DFT results

rev-vdW-DF2 predicts that the reaction ScCp2Cl* + H* → ScCpCl* + CpH* on Al/Sc-terminated Al3Sc(111) (remark: DFT didn't follow the whole path; an earlier saddle may be higher) has a Sc-C distance in the transition state (breaking bond) of 3.25 Å, a C-H distance in the transition state (forming bond) of 1.41 Å, a magnitude of the transition state's imaginary frequency (rigid slab) of 853 cm-1, a net Bader charge on the adsorbate in the transition state of -1.15 e and a zero-point correction to the forward barrier of -0.09 eV.